Simulation summary

1. Ge vacancy defect near the (001) Ge/GeO₂ interface, 7.9 Å into the Ge from interface 1, at a site bonded to 4 Ge: hybrid DFT (HSE06) (remark: one site in one model; one charge is only metastable; not converged with the cell's size; this method missed its lab check) vertical (Franck–Condon) transition level from charge state -2 to -3, above EV of Ge 0.80 eV, relaxation energy after the vertical transition from charge -2 to -3 0.12 eV, vertical (Franck–Condon) transition level from charge state -3 to -2, above EV of Ge 0.61 eV, relaxation energy after the vertical transition from charge -3 to -2 0.07 eV, mass-weighted displacement ΔQ between charge states -2 and -3 2.6 amu^½ Å